Computed values

Calculations on BiInNb₃ [P6̄m2] with r2SCAN+rVV10 yield a formation energy per atom of 0.12 eV atom⁻¹.
Calculations on Rb₃Y₂As₃O₁₂ [Ia3̄d] with r²SCAN yield a shear elastic modulus of 41 GPa and a Young's modulus of 106 GPa.
Calculations on ZnFeCrO4 [Imma] with r2SCAN+U yield a total magnetic moment per atom of 0.29 Bohr magnetons per atom.
With r²SCAN, we obtain for MoB2O6 [Pmn21] a calculated band gap E_g of 3.06 eV.
With r²SCAN, we obtain for PdO₂ (palladium(IV) oxide) [P3̄m1] a formation energy per atom of -0.43 eV atom⁻¹.
Calculations on MoMn3As3 [P-1] with r2SCAN+rVV10 yield a total magnetic moment per atom of 1.03 Bohr magnetons per atom.
With r²SCAN, we obtain for the (221) surface of NaCuMn3Se4 [P-43m] (remark: may be polar) a specific surface energy of 0.58 J/m^2.
Calculations on the (112) surface of MnO [I-4m2] with r2SCAN+U yield an ionisation energy of 4.50 eV.